Formula  Symmetry  Theory  Result
NpPu2As2N2  C2/m  r2SCAN  net spin moment 1.57 μB per atom
LiGd4CuO8  Cmmm  r2SCAN shifted to the HSE06 gap  zero-frequency electronic refractive index 2.14; electronic dielectric constant 4.56; optical constant n at 589 nm 2.24; long-wavelength refractive-index anisotropy 0.239; optical birefringence at 589 nm 0.330; photon energy at which the direct absorption coefficient reaches 1 μm⁻¹ 2.71 eV
ZnV3O8  P21/m  r2SCAN+U  b-axis electron effective mass 2.1 m_e; electron effective mass along a 3.8 m_e
Ag2AlF5  Cmcm  HSE06  calculated smallest valence-to-conduction band separation at the same k-point 3.48 eV; calculated band gap with SOC 3.36 eV